DFT results

With r2SCAN, we obtain for F interstitial in 5:1:6 (In:Ga:Zn) amorphous In-Ga-Zn oxide (defect charge -1, fluoride anion with Zn–F and In–F bonds of 2.02 and 2.05 Å, respectively) (remark: a learned potential made the glass) a highest defect-mode frequency in the harmonic, fixed-host approximation of 459 1/cm and a QTAIM charge of that F atom of -0.78 e.
With r²SCAN+rVV10, we obtain for a rearranged form of bare monoclinic ZrO2(001), after replacing 0.9 O per nm² by 2 Br each (1.07 nm² cell) a valence band maximum of the slab's upper half relative to vacuum of -7.76 eV and a LUMO level of the upper half of the slab relative to vacuum of -3.82 eV.
Calculations on an O atom (bonded to 1 In and 2 Ga; 1.66 Å from the defect) at an O vacancy (charge +2; the missing O was bonded to 3 Ga; nearest metals Ga at 1.4 Å, Ga at 2.2 Å, Ga at 2.4 Å, Ga at 3.4 Å and Ga at 3.5 Å) in amorphous In-Ga-O with In:Ga = 1:5 with HSE06 on r²SCAN geometries (remark: such values missed their lab check; a learned potential made the glass; the structure isn't a minimum in HSE06; includes a lasting rearrangement of the glass) yield a ¹⁷O quadrupole coupling C_Q (eQV_zz/h) of 6.60 MHz.
With r2SCAN, we obtain for an In atom (with a share of the trapped electrons; neighbours O at 2.10, 2.17, 2.21 and 2.33 Å; H at 1.93 Å; nearest metal In at 2.98 Å; 1.68 Å from the defect) at an O vacancy holding one H (charge -1; as H on metal; the missing O was bonded to 3 In; nearest metals In at 1.7 Å, In at 1.8 Å, In at 2.2 Å, Zn at 3.1 Å and In at 3.2 Å) in amorphous InGaZnO4 (remark: not checked against measurements; a learned potential made the glass; it may ionize in a larger cell; metals trap two of the electrons, and in HSE06 such forms are almost never as stable as charge +1; without the cell's charged background, about 0.2 eV higher per unit of positive charge; with the core hole its sign may differ) an In 1s BE shift (initial state only) vs. mean In BE of the defect-free film of 0.00 eV and a change in the atom's initial-state In 1s binding energy on introducing the defect of 0.15 eV.
Calculations on the Pt_{C} defect in cubic diamond (C) (q = -1, S = 3/2, approximately Td symmetry) with r²SCAN on HSE06 geometries yield a total spin population on the C atoms of 2.15 electrons and a total spin population on the Pt atoms of 0.85 electrons.
Calculations on Se on P's site at the In core of the 90° Shockley partial in InP in F-43m (Burgers vector 1/6⟨112⟩, line along ⟨110⟩, glide plane (111), core structure: glide set, with the double-period reconstruction, one defect per 16.7 Å of line) with dielectric-dependent r²SCAN hybrid on r²SCAN geometries (remark: the same calculation in r2SCAN missed its lab check in Si; includes the potential of a charged line, which depends on the cell) yield a defect–dislocation interaction energy at defect charge q = +1, with attraction counted as positive of 0.53 eV.
Calculations on the reaction Co(EtCp)2* → Co(EtCp)* + (EtCp)* on Si-terminated CoSi2(111) precovered with 4.7 I per nm² (1.49 nm² surface supercell) with optB88-vdW//rev-vdW-DF2 (remark: the same calculation in rev-vdW-DF2 missed its lab check on clean surfaces' barriers; includes a transfer of charge that depends on the cell, and is probably overstated; DFT didn't follow the whole path) yield an activation energy from the adsorbed reactant of 2.43 eV.
Calculations on one NO molecule in amorphous silicon oxycarbide with 9% C and no H (modelled as Si42C10O64) (at one cell's bottleneck, in a ring of 8 Si, 1 C and 7 O atoms, centred 2.29 Å from the nearest atom of the undisturbed glass, closest contact O to O 2.50 Å) with r²SCAN+rVV10 (remark: not checked against measurements; the glass is a bond-switching model; the search can miss sites where the gas takes an electron or reacts; the barrier is only a lower bound for its path) yield a permeation activation energy EP (maximum along the most favorable pathway through the glass, measured from the free gas) of 0.42 eV, a migration energy Em (deepest site to the peak of the lowest-barrier path across the glass) of 0.80 eV and a zero-point energy (ZPE) correction to the energy barrier for permeation of 0.05 eV.
With PBE0-D3(BJ)/SMD//B3LYP-D4, we obtain for the wet-etch step in which aqueous H2O2 breaks the In-O bond of the In2O3 cluster model In(OH)F(H2O)-OIn(OH)2(H2O) while keeping its own O-O bond (3 extra explicit H2O, [etchant] = 1 M, incoming ligand coordinates to the metal first) (remark: this method missed its lab check; the metal has fewer neighbors than in many solids, so may react far more easily than its film; the metal may hold too few waters; ωB97M-V's barriers on metals are below measured ones; forms with a further bridge, which can be much lower, were left out) an activation free energy at 25 °C (largest rise from the reactants or any earlier minimum, on or off the pathway) of 37.6 kJ/mol and a log10(k_Eyring/s⁻¹) per bond at 25 °C with 1 mol/L etchant of 6.2.
Calculations on (110) cleavage of RhSi in P213, no. 198 (B20-type structure, d = 0.44 Å across the cleaved interlayer, both faces ending in Si) with r2SCAN yield a traction at a rigid opening displacement of 1.05 Å of 19.2 GPa, a traction at a rigid opening displacement of 1.4 Å of 9.42 GPa, a traction at a rigid opening displacement of 1.9 Å of 4.02 GPa, a traction at a rigid opening displacement of 2.6 Å of 1.86 GPa and a traction at a rigid opening displacement of 3.6 Å of 0.67 GPa.
With r²SCAN on r²SCAN+rVV10 geometries, we obtain for intact adsorbed HCl on amorphous HfO2 with a surface fluorine density of 6.7 nm⁻² (0.84 nm⁻² coverage) (remark: one small patch, and a learned potential made the glass; the surface is metastable, as it has a lower form; at best metastable, as a reacted form is lower) a change in vacuum level on adsorption (after minus before) of -0.30 eV.
Calculations on a surface Cu atom (bonded to H and 9 Cu; level with the adsorbate-free surface's top heavy atom; one of 3 alike) beside the adsorbed product of the step Me* → CH2* + H* (earlier: Me is adsorbed alone) on bare Cu(111) slab (1.14 nm⁻² coverage) with r²SCAN ΔSCF on r²SCAN+rVV10 geometries (remark: the product may have lower forms) yield a Cu 2p3/2 BE (vs. EF, one-point calibration to experiment) of 932.68 eV, a Cu 2p3/2 binding energy shift relative to the substrate peak of -0.12 eV, an initial-state contribution to the Cu 2p3/2 core-level shift relative to the substrate peak of -0.18 eV and a final-state relaxation term in BE(Cu 2p3/2) − BE(substrate Cu 2p3/2) of 0.06 eV.
Calculations on SiH2Cl2* dissociation into SiH2Cl* and Cl* on the Si-terminated (112) surface of tetragonal WSi2 with 6.4 preadsorbed Br atoms per nm² (1.24 nm² surface supercell) with harmonic transition-state theory on RPBE//rev-vdW-DF2 (remark: the layer has a lower arrangement that the search missed; the surface itself rearranges) yield a log10(reaction probability per collision from the gas) at 300 °C, site blocking by the layer ignored of -32.2.
With LAK with a full core hole on r²SCAN geometries, we obtain for an O atom (neighbours Zn at 1.91 Å (which has 4 O), Zn at 1.94 Å (5 O), In at 2.07 Å (5 O), In at 2.34 Å (6 O)) in amorphous In-Zn-O with In:Zn = 5:1 (pristine, quenched model 5, 1 eV broadening, energies calibrated against the measured ZnO peak) (remark: such values missed their lab check; a learned potential made the glass) a leading-edge position of the O K-edge XAS at σ_abs = 0.25 Mb of 531.72 eV, a normalized first moment of the O K-edge XAS spectrum over 528–548 eV of 538.63 eV, an O K-edge XANES peak energy (peak 1 of 2) of 534.7 eV and an energy of the 2nd of 2 maxima in the oxygen K-edge X-ray absorption spectrum of 545.9 eV.
With RPBE on rescaled rev-vdW-DF2 geometries, we obtain for Ni/Si-terminated NiSi(111) with one Si atom 2.5 Å below the surface replaced by Rh (shortest axis b, longest axis c) (remark: the same calculation in rev-vdW-DF2 missed its lab check on pure metals) a formation energy of substitutional Rh on the Si site (referenced to the elemental solids) of 1.10 eV and an E_seg (vs. equivalent site 4.9 Å deep, negative when this site is preferred) of -0.40 eV.
With rev-vdW-DF2, we obtain for solid Os(C6H8)(C6H6) (C6H8 has SMILES C1=CCCC=C1) (molecular crystal, space group P212121, Z = 4 per primitive cell, hypothetical packing taken from the Ru analogue) (remark: this method missed its lab check on differences between like compounds; this functional's sublimation energies depend on the pseudopotentials) an enthalpy of sublimation at 298 K of 97.2 kJ/mol.
With RPBE, we obtain for diffusion of the pair of substitutional Sn and a vacancy on Si sites along the (112)[1-10] symmetric tilt grain boundary in C11b MoSi2 (remark: not checked against measurements) a defect segregation energy, E_seg, from the MoSi2 bulk to the boundary (negative for attraction) of -3.00 eV.
Calculations on a Ge atom (bonded to 2 Ge at 2.46 Å and 1 Si at 2.46 Å; 2.0 Å from the defect's centre; 6.5 Å into the Si0.5Ge0.5 from the interface) at a Ge vacancy (charge -1; spin moment 1 μB; 7.8 Å into the Si0.5Ge0.5 from the interface) in a stack of pseudomorphic Si0.5Ge0.5 on Si(001) with PBEsol ΔSCF on HSE06 geometries (remark: atoms' shifts narrowly missed their lab check; one small model of the interface) yield an initial-state term of ΔEB(Ge 2p) relative to the same atom in the defect-free model of -0.51 eV and a contribution of final-state screening to the germanium 2p XPS shift compared with the same atom without the defect of -0.18 eV.
With r²SCAN+rVV10, we obtain for the band of the rock of CH3 bonded to In (the lower in wavenumber of 2 such; 3 modes per cell) at the reacting site after the step InMe3 → InMe2* + Me* on bare Ru(0001) (1.0 nm² cell) (remark: not checked against measurements; the product may have lower forms) an out-of-plane IR intensity per cell of 0.2 km/mol.
Calculations on a Ga atom (bonded to 4 O; 1.97 Å from the defect) at an O vacancy (charge +2; the missing O was bonded to 2 Ga and 1 Zn; nearest metals Ga at 2.0 Å, Ga at 2.1 Å, Zn at 2.5 Å, Ga at 3.3 Å and Ga at 3.4 Å) in amorphous Ga-Zn-O with Ga:Zn = 1:1 with LAK on r²SCAN geometries (remark: such values missed their lab check; a learned potential made the glass) yield a C_Q(⁷¹Ga) of 38.4 MHz.
With r²SCAN on r²SCAN+rVV10 geometries, we obtain for a free-standing (100) film of 6 cation layers cut from body-centred tetragonal (P42/mnm) AlN (indexed on a 5.3 × 5.3 × 3.1 Å cell, 2×1 cell, with 2 H2O taken up on each face per 33 Å² cell) (remark: not checked against measurements; sensitive to the arrangement of H) an absolute vacuum-level difference between the two surfaces of 0.00 eV.
With harmonic transition-state theory on rev-vdW-DF2, we obtain for splitting of chemisorbed SiBr2N(CH3)2 into adsorbed SiBrN(CH3)2 and a bromine adatom on Si-terminated Mo5Si3(110) (remark: this method missed its lab check on barriers) a 200 °C forward rate constant, log10(k/s⁻¹) of 10.2, a 300 °C forward rate constant, log10(k/s⁻¹) of 10.7, a 400 °C forward rate constant, log10(k/s⁻¹) of 11.1 and a log10 of the reverse rate coefficient in s⁻¹ per surface site at 300 °C, for unit coverages of the reacting species of 2.6.
With r2SCAN, we obtain for Fe-substituted AlN in the zinc blende structure, with a Fe cation site fraction of 16.7% (0 GPa, Al40Fe8N48 quasirandom supercell, single configuration) (remark: not checked against measurements; an electronic state is unsure) a unit-cell edge length a of 4.400 angstrom.
Calculations on a Ga atom (bonded to 5 O at 1.89 to 2.01 Å) in amorphous Ga-Zn oxide (Ga:Zn = 5:1) (defect-free, quenched sample 6) with LAK on r²SCAN geometries (remark: such values missed their lab check; a learned potential made the glass) yield a C_Q(⁷¹Ga) of 12.9 MHz.
With RPBE on rescaled r²SCAN geometries, we obtain for a free-standing 0.74 nm diameter [10-10] nanowire of Cu2Al3 in P-3m1 (21 atoms per repeat, as Al13Cu8, 300 K, current along the wire) (remark: not checked against measurements; partly reconstructed from the ideal cut) a ballistic conductance of 3.02 G₀, an area-specific ballistic conductance G_bal/A of 0.524 ×10¹⁵ S/m², a ballistic conductance per unit area relative to bulk of 0.848 and a bulk-normalized conductivity (CRTA, same τ as bulk) of 0.424.
Calculations on the Cu_{Al} defect in Al4Sb3As in P-43m, no. 215 (ordered alloy, chemical potentials referenced to the elemental phases) with r²SCAN+rVV10 with HSE06 band edges + a polaron self-interaction correction (remark: not checked against measurements) yield a midgap formation energy of 1.79 eV and a most stable charge state with the Fermi level at midgap of -1 e.
Calculations on the Al_{Ga}–Al_{Ga} pair in wurtzite GaN in P63mc, no. 186 (charge 0, atom: N with 2 Al at 1.90 to 1.91 Å and 2 Ga at 1.96 Å, 1.9 Å from the defect) with HSE06 ΔSCF on r²SCAN geometries (remark: such values missed their lab check) yield a N 1s BE shift vs. pristine crystal of -0.14 eV.
Calculations on vacancy-mediated lanthanum diffusion in IrAl in Pm-3m, no. 221 (substitutional on the Al site, paired with V_Al) with PBEsol on r²SCAN geometries (remark: not checked against measurements) yield a binding energy of the solute–vacancy pair (positive values mean binding) of 0.23 eV.
With HSE06, we obtain for the B_{N} defect in zincblende BN (charge -1, spin 1/2, about C3v symmetry, nucleus: N with 4 B at 1.54 to 1.59 Å, 2.51 Å from the atom with the most spin, mean of 3 alike) a ¹⁴N Fermi contact hyperfine constant of 9.60 MHz, a ¹⁴N anisotropic hyperfine constant b (A∥ = a + 2b) of 2.13 MHz, a ¹⁴N NQCC of -0.21 MHz, a quadrupole asymmetry parameter of 0.56, a Voronoi spin population of the atom of 0.036 electrons and a PAW-sphere s spin population of the atom of 0.003 electrons.
Calculations on gaseous MnCp(CO)2(CNMe) (name: dicarbonyl(cyclopentadienyl)(methyl isocyanide)manganese) with ωB97M-V//ωB97X-D3(BJ) (remark: the ion is at best metastable) yield a proportion of C 2p character in the extra electron's orbital in the optimised anion structure of 52 %, a proportion of Mn 3d character in the extra electron's orbital in the optimised anion structure of 28 %, a proportion of N 2p character in the extra electron's orbital in the optimised anion structure of 9 %, a proportion of C 2s character in the extra electron's orbital in the optimised anion structure of 5 % and a root-mean-square (RMS) radius of the orbital occupied by the extra electron in the geometry-optimized anion of 1.9 angstrom.
With r²SCAN + transition-state theory, we obtain for H interstitial in 3:2:1 (In:Ga:Zn) amorphous In-Ga-Zn oxide (sample-averaged) (remark: a learned potential made the glass; the activation energy is too high, to judge by measurements) a defect diffusivity at 100 °C in charge state +1, as log10(D in cm²/s) of -16.3.
Calculations on the reaction Zr(OiPr)4* → Zr(OiPr)4(g) at the added Zr atom (originally bonded to 6 F) on β-ZrF4(100) with one extra ZrF4 unit (surface unit cell of 1.54 nm²) with rev-vdW-DF2//r²SCAN+rVV10 (remark: not checked against measurements; a state may be metastable) yield a ΔE_des of the etch product of 2.69 eV.